Simulation summary

According to r2SCAN, Ga3 Pd1 Sc4 [Pmm2] has a CIELAB lightness L* of 75, an a* value of 3, a color parameter b* of 6 and a CIE 1976 a,b chroma of 7. According to r2SCAN, Rh1 Ru1 Sc1 Y1 [P4mm] has a spectral width of the hyperbolic regime of 0.00 eV and a mean imaginary part of the interband dielectric function from 800 to 2500 nm of 29.